{"formula": "wurtzite GaN", "sg": "P63mc", "case": "F on N's site, charge +1, spin 1/2, about Cs symmetry, nucleus: Ga with 4 N at 1.94 to 1.95 Å, 3.13 Å from the atom with the most spin, mean of 2 alike", "xc": "DD-PBE0 on HSE06 geometries", "remark": "this charge is never the stable one; the isotropic part lacks core polarization", "⁶⁹Ga isotropic hyperfine coupling [MHz]": 68.6, "Ga-69 dipolar hyperfine constant A_dip (A∥ = A_iso + 2A_dip) [MHz]": 2.98}